DFT results

1. Al5 Cu2 Mn9 (No. 166): r²SCAN incompressibility 83 GPa
2. Cu2 Li2 N2 Sr1 (No. 127): r²SCAN incompressibility 83 GPa
3. Cd12 Hg5 Pb1 S12 Se6 (No. 8): r2SCAN+rVV10 incompressibility 56 GPa
4. MgPt3O6 (Cmmm): r²SCAN incompressibility 211 GPa
5. Ag3 Bi4 O12 (No. 204): r²SCAN incompressibility 131 GPa
6. Bi2 Hf3 Lu2 O12 (No. 2): r²SCAN incompressibility 167 GPa
7. Al14 Ga1 In2 Sb17 (No. 8): r2SCAN+rVV10 incompressibility 56 GPa
8. Al7 Si17 Ti12 (No. 38): PBEsol incompressibility 134 GPa